compound & system & theory & remark & result \\
\hline
*CH₃CNHCH₂ → *CH₃CNCH₂ + *H on the Ni/Si-terminated NiSi(111) facet & - & RPBE//rev-vdW-DF2 & not checked against measurements & ΔE_rxn (species adsorbed separately) -0.17 eV \\
SiO₂ glass & one CO2 molecule, deepest energy well in a single cell, centered 3.17 Å from the closest atom of the undisturbed matrix, with a closest O–O contact of 3.04 Å & PBE0-D3(BJ) on r2SCAN+rVV10 geometries & not checked against measurements; a learned potential made the glass & insertion energy (from the gas phase, negative when bound) -0.43 eV \\
Si-terminated Mo₃Si(110) with one Mo atom 0.6 Å below the surface replaced by Br & structural relaxation displaces bromine from the site & BEEF-vdW on rescaled rev-vdW-DF2 geometries & the same calculation in rev-vdW-DF2 missed its lab check on pure metals; metastable, as the impurity lies lower away from the site & substitutional formation energy E_f (μ_Br from gaseous HBr minus 1/2 H₂, μ_Mo from bulk solid Mo) 1.26 eV; ΔE_seg (this site minus the equivalent site at 4.1 Å depth) -3.69 eV \\
clean Si(001)-2x1, one Ga in the nearest non-bonded like site of the top layer & reaction GeH4(g) → GeH3* + H* (dissociative adsorption) at the two atoms of one dimer (bare Si and bare Si), cell cross-section 2.36 nm² parallel to the surface & rev-vdW-DF2//r2SCAN+rVV10 & r2SCAN+rVV10 missed its lab check on barriers & barrier height referenced to the adsorbed state 0.43 eV; ΔE‡ measured from the infinitely separated reactants 0.03 eV; ΔE‡_rev 2.21 eV; overall energy barrier (largest rise from any state to a later one) 0.43 eV \\